Calculated properties

Compound & Space group & Functional & Remark & Result \\
\hline
monoclinic HfCrNSe$_{2}$ & P2$_{1}$/m, no. 11 & r2SCAN+rVV10 & - & largest atom-resolved magnetic moment 2.84 μ_B; net magnetization 0.00 T; magnetic energy difference ΔE = E$_{other}$ − E$_{FM}$ (lowest-energy other order) -2 meV per magnetic atom \\
tetragonal intermetallic MnPdBe & P4/mmm, no. 123 & r2SCAN & - & largest atom-resolved magnetic moment 3.95 μ_B; net magnetization 0.00 T; absolute value of the spin polarization at E$_{F}$ 0.00 %; magnetic energy difference ΔE = E$_{other}$ − E$_{FM}$ (lowest-energy other order) -144 meV per magnetic atom \\
orthorhombic manganese bismuth telluride Mn$_{2}$BiTe & Pnma, no. 62 & r2SCAN & - & largest atom-resolved magnetic moment 4.25 μ_B; net magnetization 1.03 T; absolute value of the spin polarization at E$_{F}$ 5 %; magnetic energy difference ΔE = E$_{other}$ − E$_{FM}$ (lowest-energy other order) 7 meV per magnetic atom \\
tetragonal Fe$_{4}$SrSi$_{2}$P$_{2}$ & I4/mmm, no. 139 & r2SCAN & - & largest atom-resolved magnetic moment 2.37 μ_B; net magnetization 0.00 T; absolute value of the spin polarization at E$_{F}$ 0.00 %; magnetic energy difference ΔE = E$_{other}$ − E$_{FM}$ (lowest-energy other order) -146 meV per magnetic atom \\
tetragonal strontium yttrium copper oxide Sr$_{3}$YCu$_{8}$O$_{16}$ & P$\bar{4}$, no. 81 & r2SCAN & the magnetic order is undecided & largest atom-resolved magnetic moment 0.16 μ_B; net magnetization 0.04 T; absolute value of the spin polarization at E$_{F}$ 89 %; magnetic energy difference ΔE = E$_{other}$ − E$_{FM}$ (lowest-energy other order) -1 meV per magnetic atom \\
MnAuGe & Cmcm & r2SCAN & - & largest atom-resolved magnetic moment 4.02 μ_B; net magnetization 0.00 T; absolute value of the spin polarization at E$_{F}$ 0.00 %; magnetic energy difference ΔE = E$_{other}$ − E$_{FM}$ (lowest-energy other order) -19 meV per magnetic atom \\
tetragonal Al$_{2}$GaCo$_{2}$Mn$_{2}$SrAs & P4mm, no. 99 & r2SCAN & - & largest atom-resolved magnetic moment 3.62 μ_B; net magnetization 0.00 T; absolute value of the spin polarization at E$_{F}$ 0.00 %; magnetic energy difference ΔE = E$_{other}$ − E$_{FM}$ (lowest-energy other order) -95.6 meV per magnetic atom \\
YMnAlSi2 & P-3m1 & r2SCAN & - & largest atom-resolved magnetic moment 3.68 μ_B; net magnetization 0.00 T; absolute value of the spin polarization at E$_{F}$ 0.00 %; magnetic energy difference ΔE = E$_{other}$ − E$_{FM}$ (lowest-energy other order) -69.7 meV per magnetic atom \\